Crystal & Symmetry & System & lab value & Theory & Result \\
\hline
rhombohedral Mg3WO6 & R3 & - & - & r2SCAN & density 5.58 g/cm³; energy above competing phases 20 meV/atom; cohesive energy 5.78 eV/atom \\
tetragonal BaMn4Sn2 & P4_2/mnm & - & - & r2SCAN & density 6.11 g/cm³; energy above competing phases 111 meV/atom; cohesive energy 3.27 eV/atom; states at Fermi level 0.25 per eV per atom \\
orthorhombic Bi2S3 & Pnma & - & density 6.8 g/cm³ (bismuthinite, specific gravity of mineral), cohesive energy 1393.7 kJ/mol (298 K, standard enthalpy of atomisation) & r²SCAN+rVV10 & density 7.15 g/cm³; energy above competing phases 55 meV/atom; cohesive energy 3.26 eV/atom \\
rock-salt TiC & - & - & density 4.9 g/cm³ (fibre), cohesive energy 7.15 eV per atom (NaCl type) & PBE & density 4.89 g/cm³; energy above competing phases -32 meV/atom; cohesive energy 7.40 eV/atom; states at Fermi level 0.14 per eV per atom \\
cubic MnS2 & Pa-3 & - & MnS2 (hauerite, Pa-3): density 3.46 g/cm³ (from specific gravity) & PBE & density 4.70 g/cm³; energy above competing phases 126 meV/atom; cohesive energy 3.79 eV/atom; states at Fermi level 0.08 per eV per atom \\
orthorhombic V4B5C & Cmcm & - & - & PBE & density 5.36 g/cm³; energy above competing phases 29 meV/atom; cohesive energy 6.79 eV/atom; states at Fermi level 0.42 per eV per atom \\
rhombohedral Li4BaTe3 & R-3m & - & - & r2SCAN & density 3.99 g/cm³; energy above competing phases 14 meV/atom; cohesive energy 3.31 eV/atom \\
hexagonal FeSb & P6_3/mmc & - & density 8.05 g/cm³ (hexagonal, X-ray diffraction) & PBEsol & density 8.77 g/cm³; states at Fermi level 0.63 per eV per atom \\
Sc2Br3 & C2/m & - & - & r²SCAN+rVV10 & density 3.94 g/cm³; energy above competing phases -18 meV/atom; cohesive energy 4.20 eV/atom \\
monoclinic CrTiO3 & P2/m & - & - & r²SCAN+U & density 4.51 g/cm³; energy above competing phases 62 meV/atom \\
orthorhombic NdNiGa & Pnma & - & - & PBE & density 7.77 g/cm³; energy above competing phases -17 meV/atom; states at Fermi level 0.64 per eV per atom \\
orthorhombic Ba2MgAs2 & Cmc2_1 & - & - & PBE & density 4.51 g/cm³; cohesive energy 3.31 eV/atom \\
rhombohedral FeNi5 & R32 & - & - & r2SCAN & density 9.03 g/cm³; energy above competing phases 55 meV/atom; cohesive energy 4.69 eV/atom; states at Fermi level 0.90 per eV per atom \\
Na(H2SO4)(HSO4) & P1 & - & - & r²SCAN+rVV10 & density 2.28 g/cm³; energy above competing phases 22 meV/atom; cohesive energy 4.07 eV/atom \\
triclinic Lu2Pt3Si & P-1 & - & - & r2SCAN & density 14.51 g/cm³; energy above competing phases 53 meV/atom; cohesive energy 6.31 eV/atom; states at Fermi level 0.40 per eV per atom \\
tetragonal PdTeI & P4_2/mmc & - & - & rev-vdW-DF2 & density 6.78 g/cm³; energy above competing phases -23 meV/atom; states at Fermi level 0.37 per eV per atom \\
tetragonal La3MnAsO3Te & P4/nmm & - & - & r2SCAN & density 6.34 g/cm³; cohesive energy 6.00 eV/atom \\
tetragonal Tl2HgGeSe4 & I-42m & - & density 7.716 g/cm³ (tetragonal, calculated from X-ray cell) & r²SCAN+rVV10 & density 7.66 g/cm³; energy above competing phases -15 meV/atom; cohesive energy 2.94 eV/atom \\
U3ON2 & C2/m & - & - & r2SCAN & density 14.32 g/cm³; energy above competing phases 33 meV/atom; cohesive energy 6.70 eV/atom; states at Fermi level 0.71 per eV per atom \\
cubic Y3In & Pm-3m & no spin & - & PBE & density 5.50 g/cm³; cohesive energy 4.00 eV/atom; states at Fermi level 1.54 per eV per atom \\
trigonal Li7Pb2 & P-3m1 & - & Li7Pb2 (hexagonal, P321): density 4.53 g/cm³ (helium displacement densitometer) & PBE & density 4.57 g/cm³; energy above competing phases -10 meV/atom; cohesive energy 2.23 eV/atom; states at Fermi level 0.232 per eV per atom \\
rhombohedral Ba2YPaO6 & R-3 & - & - & r2SCAN & density 6.85 g/cm³; energy above competing phases -59 meV/atom; cohesive energy 6.80 eV/atom \\
cubic ZrCo5 & F-43m & - & - & PBE & density 8.43 g/cm³; energy above competing phases 38 meV/atom; cohesive energy 5.37 eV/atom; states at Fermi level 0.95 per eV per atom \\
tetragonal Rb2HgS2 & I4/mmm & - & - & r2SCAN & density 3.81 g/cm³; energy above competing phases -67 meV/atom; cohesive energy 2.58 eV/atom \\
Ti7Ru2B2 & Cmmm & - & - & r2SCAN & density 6.13 g/cm³; cohesive energy 5.85 eV/atom; states at Fermi level 0.86 per eV per atom \\
monoclinic K2Ta3I6Cl3 & C2/m & - & - & rev-vdW-DF2 & density 5.31 g/cm³ \\
tetragonal KMnSb & P4/nmm & - & - & r2SCAN & density 4.03 g/cm³; energy above competing phases -173 meV/atom; cohesive energy 2.77 eV/atom \\
Na2Be(CO3)2 & C2/c & - & - & r²SCAN+rVV10 & density 2.45 g/cm³; cohesive energy 5.51 eV/atom \\
BiIrTe & P213 & - & BiIrTe (mayingite, Pa-3): density 12.77 g/cm³ (from X-ray cell) & PBE & density 12.16 g/cm³; cohesive energy 4.30 eV/atom \\
hexagonal MnNi6Ge4Si2 & P6/mmm & - & - & PBE & density 7.47 g/cm³; energy above competing phases 89 meV/atom; cohesive energy 4.64 eV/atom; states at Fermi level 0.33 per eV per atom \\
hexagonal SrZnOSe & P6_3mc & - & - & r2SCAN & density 4.98 g/cm³; energy above competing phases 0 meV/atom; cohesive energy 4.16 eV/atom \\
GdAu & Pnma & - & - & r2SCAN & density 12.01 g/cm³; energy above competing phases 8 meV/atom; cohesive energy 4.60 eV/atom; states at Fermi level 0.65 per eV per atom \\